Calculated properties

Within r²SCAN+rVV10, a free-standing (011) film of 12 cation layers cut from non-polar orthorhombic (Pbcn) Hf0.5Zr0.5O2 (indexed on a 4.9 × 5.7 × 5.2 Å cell, Hf and Zr in alternate planes, bare) (remark: not checked against measurements) is found to have a diagonal component of the surface stress tensor along the 4.95 Å cell edge (tension positive) of -2.42 N/m, a surface stress perpendicular to the 4.95 Å cell edge (tensile positive) of -0.80 N/m and a magnitude of the surface stress f_xy (x along the 4.95 Å cell edge) of 0.08 N/m.